{"formula": "MoP (molybdenum phosphide)", "sg": "P-6m2, hexagonal", "case": "silver diffusion by exchange with a vacancy, replacing phosphorus, with a phosphorus-site vacancy as its partner", "xc": "r²SCAN", "remark": "not checked against measurements", "binding energy of the solute–vacancy pair (positive values mean binding) [eV]": 0.05}